We ran r2SCAN meta-GGA on Y2Al2GeSi (space group Amm2) and found that its plasma energy ħω_p is 4.17 eV, its root-mean-square Fermi velocity is 6.93 ×10⁵ m/s, its λ × ρ_0 is 20.6 ×10⁻¹⁶ Ω m², its ω_p,min is 3.21 eV, its ħω_p (max) is 4.87 eV and its resistivity × MFP along the best axis is 14.2 ×10⁻¹⁶ Ω m².
We ran r2SCAN meta-GGA on Sc4Mg3 (space group No. 139) and found that its plasma energy ħω_p is 3.04 eV, its root-mean-square Fermi velocity is 4.08 ×10⁵ m/s, its λ × ρ_0 is 24.6 ×10⁻¹⁶ Ω m², its ω_p,min is 0.60 eV, its ħω_p (max) is 3.70 eV and its resistivity × MFP along the best axis is 16.7 ×10⁻¹⁶ Ω m².
When Tl2SnSeS (space group No. 11) is calculated with r²SCAN+rVV10, the effective electron mass in the b direction is 0.25 m₀, the electron effective mass at 6° from the c axis is 0.29 m₀ and the CB effective mass m_e* at 6° from the a* direction is 0.72 m₀.
We ran r2SCAN meta-GGA on BaPdPtAu3 (space group No. 187) and found that its E_form is -0.52 eV/atom.
We ran r2SCAN meta-GGA on HfVSi (space group No. 139) and found that its mean Bader basin volume V_Bader of Hf is 14.8 Å3, its mean Bader basin volume V_Bader of V is 12.2 Å3 and its mean Bader basin volume V_Bader of Si is 20.8 Å3.
We ran r2SCAN meta-GGA on YPt3B (space group No. 99) and found that its imaginary dielectric function ε_2 (interband only) at 3 eV is 16 and its imaginary dielectric function ε_2 (interband only) at 5 eV is 7.0.
We ran r²SCAN+rVV10 on C11H13BrO3 (space group No. 5) and found that its electron effective mass at 16° from the normal to the ab plane is 4.0 m₀, its effective electron mass in the b direction is 4.2 m₀ and its electron effective mass at 16° from the a axis is 11 m₀.
We ran r²SCAN shifted to the HSE06 gap on Ce2O(PO4)2 (space group No. 64) and found that its direct absorption onset at α = 1 μm⁻¹ is 3.58 eV, its calculated absorption onset relative to the band gap is 0.05 eV, its direct absorption onset at α = 10 μm⁻¹ is 3.70 eV, its α at 589 nm (direct transitions only) is 0.00 per μm and its ideal solar cell efficiency η (thickness L = 0.5 μm, direct absorption) is 1.0 %.
When LaCu2Zn4 (space group I4/mmm) is calculated with r2SCAN meta-GGA, the Fermi-level DOS projected onto La 5d orbitals (per eV per La atom) is 0.64, the Fermi-level DOS projected onto La 4f orbitals (per eV per La atom) is 0.11, the Fermi-level DOS projected onto Cu 3d orbitals (per eV per Cu atom) is 0.085 and the Fermi-level DOS projected onto Zn 3d orbitals (per eV per Zn atom) is 0.007.
When NbPdSi (space group P21/m) is calculated with r2SCAN meta-GGA, the product of resistivity and electron mean free path along the least favourable axis is 38.5 ×10⁻¹⁶ Ω m².
We ran r2SCAN meta-GGA on LaAu3Zn2 (space group Cmcm) and found that its Au–Zn nearest-neighbor distance is 2.55 Å and its La–Au nearest-neighbor distance is 3.17 Å.
When C18H18N2O6 (space group P-1) is calculated with r²SCAN+rVV10, the carbon 2p occupation number per atom is 2.7, the C 2p-band center vs. VBM (occupied states) is -4.74 eV, the hydrogen 1s occupation number per atom is 0.7, the H 1s-band center vs. VBM (occupied states) is -5.32 eV, the oxygen 2p occupation number per atom is 4.7 and the O 2p-band center vs. VBM (occupied states) is -3.16 eV.
We ran r²SCAN+rVV10 on Tl4CePu3Se8 (space group R-3m) and found that its magnetic moment per atom is 0.00 μB per atom.
We ran r2SCAN meta-GGA on Sr5Pd2Ag2 (space group Cmce) and found that its plasma energy ħω_p is 2.44 eV, its root-mean-square Fermi velocity is 3.54 ×10⁵ m/s, its λ × ρ_0 is 32.5 ×10⁻¹⁶ Ω m², its ω_p,min is 2.37 eV, its ħω_p (max) is 2.56 eV and its resistivity × MFP along the best axis is 30.7 ×10⁻¹⁶ Ω m².
We ran r2SCAN meta-GGA on SrCa2CdF8 (space group No. 47) and found that its hull distance is 13 meV atom⁻¹, its energy of cohesion is 4.96 eV/atom and its theoretical density is 4.27 g/cm3.
We ran r2SCAN meta-GGA on MgPdAgSn (space group No. 216) and found that its E_form is -0.37 eV/atom.
When TlCe2CuS4 (space group Cmcm) is calculated with r2SCAN meta-GGA, the electron effective mass along a is 0.64 m₀ and the effective electron mass in the b direction is 1.3 m₀.
When BaPd2Al (space group No. 59) is calculated with r2SCAN meta-GGA, the elastic constant C11 is 112 GPa, the elastic constant C12 is 34.3 GPa, the elastic constant C13 is 35.6 GPa, the elastic constant C22 is 89.9 GPa, the elastic constant C23 is 42.9 GPa and the elastic constant C33 is 72.5 GPa.
We ran HSE06 hybrid DFT on CaMg2MoN4 (space group No. 31) and found that its calculated min. direct gap is 4.29 eV and its calculated E_g (with SOC) is 4.11 eV.
We ran r²SCAN+rVV10 on BaGeAs (space group No. 187) and found that its atomic volume is 28.6 A^3/atom.
When MgCr2S4 (space group No. 164) is calculated with r²SCAN+rVV10, the elastic constant C11 is 162 GPa, the elastic constant C12 is 43.7 GPa, the elastic constant C13 is 20.5 GPa, the elastic constant C33 is 60.2 GPa, the elastic constant C44 is 23.3 GPa and the elastic constant C14 is 4.9 GPa.
When C6H5HgN5S2 (space group C2/c) is calculated with r²SCAN+rVV10, the hydrogen 1s occupation number per atom is 0.6, the H 1s-band center vs. VBM (occupied states) is -6.58 eV, the sulfur 3p occupation number per atom is 4.3 and the S 3p-band center vs. VBM (occupied states) is -2.72 eV.
When La2CrN4 (space group No. 62) is calculated with r2SCAN meta-GGA, the splitting of the top two valence bands is 0.02 eV.
We ran r2SCAN meta-GGA on HfZn11Al (space group C2/m) and found that its 450 nm reflectance is 69 %, its 550 nm reflectance is 64 %, its 633 nm reflectance is 63 % and its 650 nm reflectance is 63 %.